First-principles data

[r²SCAN] Ga2Ni6Pr3 in Im-3m: shear modulus μ = 45 GPa, Young modulus = 116 GPa
[RPBE] Nb5Ga13 in Cmmm, (191) surface: adsorption energy of atomic hydrogen at the GGA-RPBE level = -0.49 eV, adsorption energy of atomic nitrogen at the GGA-RPBE level = -1.07 eV, difference in energy of adsorption (H minus N) at the GGA-RPBE level = 0.588 eV
[r²SCAN] Ni2TiO4 in Fd-3m, neutral O vacancy, O-rich: energy of formation = 5.28 eV
[the study of a defect in HSE06 (with r2SCAN's lattice and size correction)] Er4Zr3O12 in P-1, Cr on Zr's site (remark: 4f levels left out): depth of the defect donor level from the conduction band edge (HSE06 hybrid functional) = 4.71 eV, E_A − E_VBM of the defect (HSE06) = 1.99 eV, ionisation energy of the defect's deepest level with respect to the nearer band edge (HSE06) = 1.99 eV
[r²SCAN] Rh3Ni3Ta2 in Pmmm: average volume per atom = 13.3 Å3/atom
[HSE] IrFeO4 in I41md: calculated minimum direct energy gap = 1.37 eV, ρ = 8.24 g/cc, energy above the lowest-energy combination of other phases = 50 meV per atom
[r²SCAN] ZrHf2N4 in C2/m: formation energy = -1.86 eV atom⁻¹
[r²SCAN] W8Ti in R-3: √⟨v_F²⟩ = 7.46 10⁵ m/s, intraband plasma frequency for a-axis polarisation = 5.98 eV, b-axis plasma frequency = 5.98 eV, ω_p,c = 6.05 eV
[r2SCAN+rVV10] Cs3S2H(130) surface in P21/c (remark: perhaps lowered by a distortion): surface energy σ = 0.20 J m⁻²
[r²SCAN] Tb3GeSe2 in Immm: formation energy = -1.84 eV atom⁻¹
[r²SCAN] CuIrLa in Imma: shear modulus μ = 38 GPa, Young modulus = 103 GPa
[GGA-PBEsol] La3BaTe4 in Cmmm: ρ = 6.43 g/cc, energy above the lowest-energy combination of other phases = 30 meV per atom, Fermi-level density of states = 0.59 per eV per atom